Simulation summary

Crystal  Method  Remark  Result
stannite Cu2CdGeTe4(001)/tetragonal CaHCl(001)  r²SCAN+rVV10 with HSE06 band edges  -  valence band step from CaHCl to Cu2CdGeTe4 2.71 eV; conduction band step from CaHCl to Cu2CdGeTe4 -1.69 eV
R-3m Bi(01-12) on P42/mnm CoF2(100)  r²SCAN+rVV10 with HSE06 band edges  this method failed a lab check: a barrier's change between two metals on one substrate  n-type Schottky barrier 1.73 eV; p-type Schottky barrier 3.23 eV
TiSi2(001) (Fddd)/tetragonal InPS4(100) interface  r²SCAN+rVV10  -  minimum interfacial distance 2.21 Å; dipole-induced potential shift at the interface -1.89 eV
tetragonal Pd4S(110)/orthorhombic Si2N2O(100) interface  r²SCAN+rVV10  -  minimum interfacial distance 2.09 Å
C49 ZrSi2(010)/NaCl-type ThGe(100) interface  r²SCAN+rVV10  -  W_sep 2.47 J/m^2; minimum interfacial distance 2.54 Å; contact potential difference Φ(ZrSi2) − Φ(ThGe) 1.26 eV
tetragonal PbTiO3(100)/cubic CuI(110) interface  r²SCAN+rVV10  -  W_sep 0.37 J/m^2; minimum interfacial distance 2.12 Å; dipole-induced potential shift at the interface -0.79 eV
Au(001)/Zr-terminated CaZrO3(010) (orthorhombic perovskite type)  r²SCAN+rVV10  this method failed a lab check: a work of adhesion's change between two substrates  W_sep 1.01 J/m^2; effective work of adhesion min(W_sep, 2γ_metal) 1.01 J/m^2; contact angle 106 deg
Rh2Sn on 3C-SiC(110)  r²SCAN with HSE06 band edges  this method failed its lab check  n-type Schottky barrier 0.79 eV; p-type Schottky barrier 1.43 eV
Fd-3m C(111) on P63mc MgTe(10-10)  r²SCAN+rVV10  -  minimum interfacial distance 2.16 Å
orthorhombic KO(010)/tetragonal Ba3In2O6(001) interface  r²SCAN+rVV10  -  W_sep 0.69 J/m^2; minimum interfacial distance 2.43 Å; dipole-induced potential shift at the interface -1.10 eV
Pnma PdGe(011) on I4/mmm K2MgH4(001)  r²SCAN+rVV10  this method failed a lab check: work of separation  W_sep 0.55 J/m^2
hexagonal V2AlC(0001)/trigonal SiO2(01-11) interface  r²SCAN+rVV10  -  minimum interfacial distance 1.95 Å; dipole-induced potential shift at the interface 1.31 eV